DFT results

Al3AuCo (P3m1), uniaxial strain ∥ [0001]: +1% | LDA | density of states within about 0.2 eV of the Fermi energy 0.226 states/eV per atom | strain-induced change in total energy 1.077 meV/atom | uniaxial stress σ (positive in tension) 2.393 GPa
PtNiGeSi (Pm), +2% biaxial strain in the (100) plane | PBE | density of states within about 0.2 eV of the Fermi energy 0.321 states/eV per atom | strain-induced change in total energy 7.565 meV/atom | mean in-plane stress σ_∥ (positive = tensile) 3.732 GPa
Al2Ni3Ti3 (Pm) | r2SCAN+rVV10 | density of states within about 0.2 eV of the Fermi energy 0.821 states/eV per atom
Y2AlSi2 (Immm), +1.5% biaxial strain in the (001) plane, other dimensions held | PBE | density of states within about 0.2 eV of the Fermi energy 0.482 states/eV per atom
AlB2-type titanium diboride, -1% (11-20) biaxial strain | RPBE | density of states within about 0.2 eV of the Fermi energy 0.128 states/eV per atom | strain-induced change in total energy 3.416 meV/atom | mean in-plane stress σ_∥ (positive = tensile) -6.366 GPa
ordered InTe0.5Se0.5 (P4/mmm), at 3 gigapascals | r2SCAN (remark: doubtful: the k-mesh, or the interpolation on it, may be too coarse) | density of states within about 0.2 eV of the Fermi energy 0.443 states/eV per atom | average Fermi velocity 7.257 10⁵ m/s
rutile vanadium dioxide (P42/mnm), uniaxial strain ∥ [001]: -1.2% | PBE | density of states within about 0.2 eV of the Fermi energy 0.507 states/eV per atom | spin polarization around the Fermi energy 92.13 % | maximum spin magnetic moment on a single atom 1.043 μB | strain-induced change in total energy 1.767 meV/atom | uniaxial stress σ (positive in tension) -4.476 GPa
manganese telluride (P63/mmc), -1% (0001) biaxial strain | WC (remark: doubtful) | density of states within about 0.2 eV of the Fermi energy 0.387 states/eV per atom
TiTaW2N4 (P3m1), at 6 GPa | RPBE | density of states within about 0.2 eV of the Fermi energy 0.501 states/eV per atom
Mg2YCP (P4mm) | LDA | density of states within about 0.2 eV of the Fermi energy 0.094 states/eV per atom
ε-tantalum nitride (P-62m) | PBE | density of states within about 0.2 eV of the Fermi energy 0.094 states/eV per atom
ordered Ta0.5Nb0.5Ru (P4/mmm), +1.5% (001) biaxial strain | PBEsol+SOC | density of states within about 0.2 eV of the Fermi energy 0.919 states/eV per atom
B2 AuY (Pm-3m) | r2SCAN | density of states within about 0.2 eV of the Fermi energy 0.531 states/eV per atom | average Fermi velocity 6.775 10⁵ m/s
IrRe3 (I4/mmm), -2% (001) biaxial strain | r2SCAN | density of states within about 0.2 eV of the Fermi energy 0.679 states/eV per atom | average Fermi velocity 6.050 10⁵ m/s | strain-induced change in total energy 26.59 meV/atom | mean in-plane stress σ_∥ (positive = tensile) -15.30 GPa
zirconium diselenide (Fm-3m) | PBE (remark: doubtful) | density of states within about 0.2 eV of the Fermi energy 0.494 states/eV per atom
Pd2Pt2Ru3Mn (Pmmm), lattice fixed to that of MnFe3Pt2Pd2 | AM05 | density of states within about 0.2 eV of the Fermi energy 1.148 states/eV per atom | spin polarization around the Fermi energy 15.67 % | maximum spin magnetic moment on a single atom 1.859 μB